Calculated properties

formula & system & theory & remark & log10 uptake-rate ratio, Cu(111) over SiO$_{2}$, at 400 °C (lower bound) & log10 uptake-rate ratio, Cu(111) over SiO$_{2}$, at 550 °C (lower bound) & upper limit of log10 of the uptake rate on Cu(111) over that on SiO$_{2}$ at 400 °C & upper limit of log10 of the uptake rate on Cu(111) over that on SiO$_{2}$ at 550 °C \\
\hline
bare Cu(111) versus amorphous SiO2 with 4.1 OH per nm² & initial uptake of TaCl5 with no inhibitor, precursor at 10 Pa & transition-state theory on r²SCAN+rVV10 (no better than guessing on published processes) & this method missed its lab check on sticking probabilities; first steps on ideal surfaces, not a film's selectivity; one patch of a glass that a learned potential made; the limits are for a further step that takes 1 s or no time; the slab has a lower form; this approach missed its lab check on selectivity & -2.0 & -4.4 & 0.2 & 0.4 \\